Q: What does LDA give for Pt2NiPdS8 (platinum nickel palladium sulfide) (P-1, #2) (remark: doubtful: it relaxed to a cell whose proportions differ from the given one's by over 8%)?
A: The volume per atom is 15.7 Å³/atom.

Q: What does PBEsol give for In8AlGaAs10 (indium aluminum gallium arsenide) (Cm, #8)?
A: The volume per atom is 27.0 Å³/atom.

Q: What does SevenNet-l3i5 (machine-learned potential) give for Rh3Co7 (Amm2)?
A: The volume per atom is 11.9 Å³/atom.

Q: What does HSE12 give for Y2Ni3TlGe4 (yttrium nickel thallium germanide) (P-4m2, #115)?
A: The volume per atom is 17.2 Å³/atom.

Task: estimate the PBEsol result for intermetallic NbW4Mo5 (P4/mmm, #123).
Answer: volume per atom 15.7 Å³/atom

Task: estimate the rev-vdW-DF2 result for BiSbSeTe2 (P2/m).
Answer: volume per atom 31.9 Å³/atom

Task: estimate the MACE-MPA-0 (machine-learned potential) result for Pd6SiSb2 (P-62m).
Answer: volume per atom 16.6 Å³/atom

Q: What does r2SCAN+D3(BJ)-ATM give for intermetallic Mg4Pt4Zn3In (P-43m, #215)?
A: The volume per atom is 18.9 Å³/atom.

Task: estimate the PBEsol result for intermetallic Ca5Au4In (P4/mmm, #123).
Answer: volume per atom 23.6 Å³/atom

Task: estimate the PET-OMAD-S (machine-learned potential) result for Ba4N2HBr (R-3m).
Answer: volume per atom 25.8 Å³/atom

Q: What does PET-OMat-S (machine-learned potential) give for TiNiGe2 (titanium nickel germanide) (P4/nmm, #129)?
A: The volume per atom is 14.7 Å³/atom.

Q: What does r2SCAN give for ZrPtGa2 (Pnma)?
A: The volume per atom is 16.7 Å³/atom.